crystal & symmetry & case & theory & remark & tungsten-183 isotropic HFCC [MHz] \\
\hline
HZO & Pc, no. 7 & W_Hf–N_O pair, polar orthorhombic phase, Hf and Zr in alternate (001) planes, charge 0, spin 1/2, on the O site with 2 Hf and 1 Zr at a mean 2.11 Å, about C1 symmetry, nucleus: W with 1 N at 1.77 Å and 5 O at 1.99 to 2.30 Å, part of the defect and with the most spin & PBEsol on HSE06 geometries & transition-metal guests' couplings missed their lab check; much of the isotropic part may be the PAW potential's error; the PAW potential made test molecules' isotropic parts too large; the orbital term is left out, and may be large; the isotropic part lacks core polarization & -108 \\